r2SCAN+D4 run on SrBiS2Cl (C2/m) finished: orientationally averaged effective hole mass (harmonic average) = 2.853 m0